| Formula | Space group | System | Functional | Remark | Result |
|---|---|---|---|---|---|
| PdPt₂Si₄ | R3̄m | silver substituting for platinum, 1 in 8 | hybrid DFT (HSE06) | doubtful: it includes the strain energy of another functional's geometry | energy of substitution 3.17 eV |
| CaGe₂O₈Pb₃ | C2 | - | hybrid DFT (HSE06) | - | CBM effective mass 1.21 m_e |
| Cl₃Co | - | neutral vacancy on the chlorine sublattice in a sheet, 32-atom cell | N12-SX | - | total magnetic moment per cell 3 Bohr magnetons |
| Au6CuIn2 | P42/mnm | (001) surface, 4.0 Å film | DFT (r2SCAN) | doubtful | electronic density of states near the Fermi level (within about 0.2 eV) 0.438 states/eV per atom |
| Al₂BInP₄ | Amm2 | - | DFT-LDA | - | calculated bandgap energy 0.41 eV |
| AsIrTe | Pmn2₁ | - | DFT-LDA | doubtful: it includes the strain energy of another functional's geometry | E_f -0.42 eV atom⁻¹ |
| Ni₈PdPt₆ | C2/m | neutral nickel antisite on the platinum site (site 1 of 2), 30-atom cell | DFT (PBEsol) | - | electronic density of states near the Fermi level (within about 0.4 eV) 1.482 states/eV per atom; spin polarization near E_F -45.91 %; total magnetic moment per cell 16.11 Bohr magnetons; maximum site-projected spin moment 0.807 Bohr magnetons |
| CaMn₂Sb₂(112̄0) | P3̄m1 | 4.2 Å film | DFT-LDA | not the ground state; doubtful: it includes the strain energy of another functional's geometry | surface energy per unit area 0.88 J m⁻² |
| AgCuGe₄Hf₂ | P4̄m2 | - | DFT (PBEsol) | - | electronic density of states near the Fermi level (within about 0.4 eV) 0.362 states/eV per atom; mixing energy relative to HfCuGe₂ and HfAgGe₂ in the P4/nmm structure 15.31 meV atom⁻¹ |
| Br₆In₂KSc | R3 | cadmium substituting for indium (site 2 of 2), 1 in 6 | RS-DDH | - | calculated maximum gap around the Fermi energy 1.431 eV; calculated E_LUMO − E_HOMO 1.426 eV; total magnetic moment per cell 1 Bohr magnetons; maximum site-projected spin moment 0.344 Bohr magnetons |
| Au₂MoNi(110) | P4mm | 3.9 Å film | HSE12 | - | calculated bandgap energy 0.00 eV |
| Fe4CoPt3 | I4/mmm | (100) surface, 3.8 Å film | DFT (PBEsol) | doubtful | spin polarization near E_F -60.84 % |